Calculated properties

Task: estimate the rev-vdW-DF2 result for the surface reaction RuO4_ads → RuO3_ads + O_ads on single-crystal Ru(10-11) (remark: this method puts whole depositions too far uphill).
Answer: reaction energy (each species adsorbed separately) -0.55 eV

Q: What does rev-vdW-DF2 give for H scission step SiH3OC(CH3)(CHC(CH3)(O))* → SiH2OC(CH3)(CHC(CH3)(O))* + H* on the (111) facet of Cu (remark: not checked against measurements; a lower, chelated state may have been missed)?
A: The reaction energy (each species adsorbed separately) is -0.56 eV.

Q: What does r²SCAN+rVV10//rev-vdW-DF2 give for the reaction Mo(C6H6)(CO)3* + O* → Mo(CO)3* + cyclo[CH(O)CHCHCHCHCH]* on Mo(110) (remark: this method puts whole depositions too far uphill)?
A: The reaction energy (each species adsorbed separately) is 1.06 eV.

Q: What does optB88-vdW//r²SCAN+rVV10 give for the reaction Ru(C6H6)(chd) → Ru(chd)* + C6H6* (Ru(C6H6)(chd) = (benzene)(1,3-cyclohexadiene)ruthenium) at a full inhibitor layer of acetylacetone (enol) (bound by Hacac → C5H7O2* + ½ H2; 3.4 per nm²), less one molecule per cell, on bare TiN(100) (1.78 nm² cell) (remark: not checked against measurements)?
A: The reaction energy (from the separated reactants to the adsorbed products) is 0.18 eV.

Q: What does rev-vdW-DF2 give for the surface reaction Ir(C2H5)(CO)3_ads → Ir(C2H4)(CO)3_ads + H_ads on single-crystal Ir(111) (remark: this method puts whole depositions too far uphill; a ligand is bound by another atom than usual)?
A: The reaction energy (each species adsorbed separately) is -0.36 eV.

Q: What does HSE06-D3(BJ)//r²SCAN+rVV10 give for the etch step (*Si)GeH(OH)2 → *SiH + Ge(OH)2(g) (Ge(OH)2 leaving) on Si(111) covered by 1 ML H (one per top Si atom) (1.15 nm² cell) (remark: r2SCAN+rVV10 missed its lab check on desorption)?
A: The reaction energy (to the separated products) is 0.89 eV and the desorption energy of the gaseous product is 0.32 eV.

Task: estimate the HSE06-D3(BJ)//r²SCAN+rVV10 result for the reaction aniline → C6H6N(CH3)* + H* (in which the surface's O-C bond parts, with what it took from the surface in brackets) on (101) surface of α-cristobalite SiO2 at a coverage of 4.9 OCH3 nm⁻² (1.63 nm² cell) (remark: not checked against measurements; a product has no bond to the surface, and might desorb).
Answer: reaction energy (from the separated reactants to the adsorbed products) -1.08 eV

Q: What does r²SCAN+rVV10 give for the reaction O-ZnEt* + O3 → O-Zn(OOOEt)* (oxidant's insertion; following O-H* + ZnEt2 → O-ZnEt* + C2H6; the grafted Zn is bonded to one O and one OH of the surface) on wurtzite ZnO(0001) with a bridging hydroxyl coverage of 5.6 OH/nm² (1.08 nm² cell) (remark: not checked against measurements; the polar slab has an unscreened field)?
A: The reaction energy (from the separated reactants to the product) is -3.17 eV.

Task: estimate the optB88-vdW//r²SCAN+rVV10 result for the reaction MoCl5 → MoCl4* + Cl* at a full inhibitor layer of (dimethylamino)trimethylsilane (bound by SiMe3(NMe2) + H* → SiC3H9* + C2H7N; 3.4 per nm²) on non-crystalline TiO2 with 4.1 surface OH groups per square nanometer (1.46 nm² cell) (remark: not checked against measurements; one patch of a glass that a learned potential made).
Answer: reaction energy (from the separated reactants to the adsorbed products) -0.72 eV

Task: estimate the optB88-vdW//rev-vdW-DF2 result for the reaction Al(CH3CH(CH2)CH3)(acac)* → Al(acac)* + CH3CH(CH2)CH3* on Al/Sc-terminated Al3Sc(111) (acac: acetylacetonate) (remark: this method puts whole depositions too far uphill).
Answer: reaction energy (each species adsorbed separately) 0.62 eV

Q: What does rev-vdW-DF2 give for the reaction Al(N(CH3)2)I* → AlI* + N(CH3)2* on Al-terminated θ-CuAl2(001) (remark: this method puts whole depositions too far uphill)?
A: The reaction energy (each species adsorbed separately) is 0.59 eV.

Q: What does optB88-vdW//rev-vdW-DF2 give for the surface dissociation step CH3* + * → CH2* + H* on Al/Co-terminated CoAl(110) (remark: not checked against measurements)?
A: The reaction energy (each species adsorbed separately) is -0.01 eV.

Q: What does RPBE//rev-vdW-DF2 give for the reaction Rh(EtCp)(CO)* → Rh(CO)* + (EtCp)* on Rh(111) (remark: this method puts whole depositions too far uphill)?
A: The reaction energy (each species adsorbed separately) is 0.48 eV.

Task: estimate the RPBE//rev-vdW-DF2 result for SiHN(CH3)2(ads) → N(CH3)2(ads) + SiH(ads) on C54-phase TiSi2(111) with Si termination (remark: not checked against measurements).
Answer: reaction energy (each species adsorbed separately) 0.42 eV

Q: What does RPBE//r²SCAN+rVV10 give for the reaction SiHCl(g) → SiHCl* (addition to dangling bonds; the Si atom bridges the two sites) at an atom of a step's edge and the lower terrace's nearest (bare Si and bare C) on otherwise H-covered 4H-SiC(000-1) with bilayer steps (2.62 nm² cell) (remark: not checked against measurements)?
A: The reaction energy (from the separated reactants to the product) is -3.94 eV.

Q: What does rev-vdW-DF2 give for the dissociation of CH3N* into CH2N* and H* on N-terminated ε-TaN(10-11) (remark: not checked against measurements)?
A: The reaction energy (each species adsorbed separately) is -0.51 eV.